formula  symmetry  theory  remark  bulk modulus B [GPa]
orthorhombic CsNa₅As₂ (cesium sodium arsenide)  No. 71  MACE-MPA-0 (machine-learned potential)  -  16
tetragonal GdMnRuGe₂ (gadolinium manganese ruthenium germanide)  No. 119  MACE-MPA-0 (machine-learned potential)  not the ground state  127
cubic BaCaSc₄O₈ (barium calcium scandium oxide)  No. 216  SevenNet-0 (machine-learned potential)  -  123
orthorhombic HgCd₂SeTe₂  No. 44  PET-MAD-S 1.6 (machine-learned potential)  -  49
monoclinic ZnAg₂SiO₄  No. 12  MACE-MPA-0 (machine-learned potential)  -  135
rhombohedral Ta-Pd compound Ta₇Pd₆  No. 166  r²SCAN  -  229
tetragonal Re-Pt-Cu compound Re₃Pt₁₂Cu  No. 123  r²SCAN  -  286
trigonal InScN₂ (indium scandium nitride)  No. 164  PET-OMat-S (machine-learned potential)  -  141
Rb2GeBr2I2  I4/mmm  GGA-PBEsol  -  16
IrSb  F-43m  PET-MAD-S 1.6 (machine-learned potential)  -  111
cubic Nb-Ru-In compound NbRu₂In  No. 225  r²SCAN  -  230
Ca2MgCu4Ga3  P-4m2  GGA-PBEsol  -  72